* IrCaAs (space group Pmc21, orthorhombic): r²SCAN magnetization M 0.0 Bohr magnetons per atom
* LiAsTeS (space group P1, triclinic): r²SCAN+D4 magnetization M 0.0 Bohr magnetons per atom
* Mn2CrF6 (space group P21/c): r²SCAN+rVV10 magnetization M 0.0 Bohr magnetons per atom
* TaCuRb2S4 (space group F222, orthorhombic): r²SCAN+rVV10 magnetization M 0.0 Bohr magnetons per atom
* Bi2Mn2Ba (space group I4/mmm, tetragonal): r²SCAN+rVV10 magnetization M 0.0 Bohr magnetons per atom
* CsCaBi (space group P4/nmm): HSEsol magnetization M 0.0 Bohr magnetons per atom
* Ho2CaO4 (space group Fd-3m, cubic): r²SCAN (remark: 4f moments left out) magnetization M 0.0 Bohr magnetons per atom
* InBaCsBr4 (space group Imma, orthorhombic): r²SCAN magnetization M 0.0 Bohr magnetons per atom
* BaCoO2 (space group P3121): r²SCAN magnetization M 0.0 Bohr magnetons per atom
* SrCo2SbO6 (space group P312): r²SCAN+U (remark: the magnetic order is undecided) magnetization M 0.3 Bohr magnetons per atom
* MnB (space group Pnma, orthorhombic): PBE magnetization M 0.9 Bohr magnetons per atom; vs observed: MnB (FeB type, Pnma): saturation moment per atom = 0.915 μB
* Rh7Hf4Si6 (space group Im-3m, cubic): r²SCAN magnetization M 0.0 Bohr magnetons per atom
* AlTc2 (space group I4/mmm, tetragonal): r²SCAN magnetization M 0.0 Bohr magnetons per atom
* SnRa2Na4As4 (space group P63cm, hexagonal): r²SCAN+rVV10 magnetization M 0.0 Bohr magnetons per atom
* UGeSe (space group P4/nmm, tetragonal): PBE magnetization M 0.0 Bohr magnetons per atom
* LiNiI3 (space group P6322): r²SCAN+rVV10 magnetization M 0.0 Bohr magnetons per atom
* PdGeF6 (space group R-3, rhombohedral): PBE magnetization M 0.0 Bohr magnetons per atom
* VMn2NiO6 (space group R3, rhombohedral): r²SCAN+rVV10 (remark: the magnetic order is undecided) magnetization M 0.5 Bohr magnetons per atom
* Al2ZnMn6Ti3 (space group Immm, orthorhombic): PBE magnetization M 0.8 Bohr magnetons per atom
* ZnSr2O2Cl2 (space group I4/mmm, tetragonal): HSEsol magnetization M 0.0 Bohr magnetons per atom
* LaAgAs2 (space group Pnma): r²SCAN magnetization M 0.0 Bohr magnetons per atom
* Sr3Co2WO9 (space group P1): r²SCAN+U magnetization M 0.0 Bohr magnetons per atom
* Ca2Li2Te3 (space group R-3m, rhombohedral): PBE magnetization M 0.0 Bohr magnetons per atom
* Au3Rb4I7 (space group R3m, rhombohedral): PBE magnetization M 0.0 Bohr magnetons per atom
* A15 GaV3: r²SCAN magnetization M 0.0 Bohr magnetons per atom
* Sm2O3 (space group P6322, hexagonal): r²SCAN (remark: 4f moments left out) magnetization M 0.0 Bohr magnetons per atom
* KNbOCl4 (space group C2): r²SCAN+rVV10 magnetization M 0.0 Bohr magnetons per atom
* CoNi2Se4 (space group C2/m, monoclinic): r²SCAN magnetization M 0.0 Bohr magnetons per atom
* LaSc6S8 (space group R-3): PBE magnetization M 0.1 Bohr magnetons per atom
* Na5BaSb3 (space group P4/mmm): r²SCAN+rVV10 magnetization M 0.0 Bohr magnetons per atom
* KAgBi2Te4 (space group R-3m): r²SCAN+rVV10 magnetization M 0.0 Bohr magnetons per atom
* InKGeTe4 (space group I-4, tetragonal): r²SCAN+rVV10 magnetization M 0.0 Bohr magnetons per atom